HSE gives ScZnZr2 in I-4m2, No. 119 (remark: without LO-TO splitting) a maximum zone-center phonon frequency (no LO-TO splitting) of 236 cm^-1. r²SCAN predicts that Ba3O4Pd in I4/mmm, No. 139 has a mean atomic volume of 18.1 A^3/atom. r2SCAN+SOC predicts that Ga2Mg3Rh in Immm, No. 71 (ε = +2% along [100], all other strain components zero) has an electronic DOS in a window of about ±0.2 eV centered on the Fermi energy of 0.432 states/eV per atom, a strain energy of 1.615 meV atom⁻¹ and a σ_uniaxial (tensile > 0) of 1.500 GPa. MACE-MPA-0 (machine-learned potential) gives Cd2K2S4Sr in C2/m, No. 12 a mean atomic volume of 28.6 A^3/atom. SevenNet-l3i5 (machine-learned potential) gives Ga2YZn2 in I4/mmm, No. 139 a GH of 8.45 GPa, a Young's modulus (Voigt–Reuss–Hill average) of 24.49 GPa, a stiffness matrix element C11 of 97.66 GPa, a stiffness matrix element C12 of 74.29 GPa, a stiffness matrix element C13 of 69.61 GPa and a stiffness matrix element C33 of 104.5 GPa. vdW-DF3-opt1 gives CN3Zr4 in R-3m, No. 166 (at 3 GPa) an electronic DOS in a window of about ±0.2 eV centered on the Fermi energy of 0.301 states/eV per atom. GGA-PBEsol gives As3Sr in C2/m, No. 12 (lattice fixed to that of BaAs3) a lowest optical phonon frequency at Γ (imaginary shown as negative) of 44.42 cm^-1. optB86b-vdW predicts that B3N4Sc in P-4m2, No. 115 has a mean atomic volume of 7.6 A^3/atom. GGA-PBEsol predicts that As2NiSrV in I-4m2, No. 119 has a lowest optical phonon frequency at Γ (imaginary shown as negative) of 99.65 cm^-1. PBEsol+DMFT predicts that Al4TaTi in Amm2, No. 38 has a maximum dynamically screened moment of a d shell in the paramagnetic state of 0.100 Bohr magnetons, an instantaneous d-shell moment (maximum over sites) of 1.639 Bohr magnetons and a mass enhancement m*/m of 1.066. GGA-PBEsol gives CN2Zn in I-42d, No. 122 (-1% axial strain in the [110] direction) a lowest optical phonon frequency at Γ (imaginary shown as negative) of 55.72 cm^-1, an average ε∞ of 3.718 and a n_avg (long-wavelength limit, mean over directions) of 1.928. LDA (VWN) predicts that CaLiBi in I4/mmm has an electronic DOS in a window of about ±0.2 eV centered on the Fermi energy of 0.276 states/eV per atom.